DFT results

DFT-r2SCAN predicts that Si: the Si(001) surface with 1 B, 1 Ge and 1 Si added, structure 4c62e3 has a net change in energy since the start of -0.14 eV. PBEsol gives HfO2: the (−111) surface of monoclinic HfO2 with 1 N, 1 O and 2 H added, structure 9c365b a net change in energy since the start of -0.08 eV.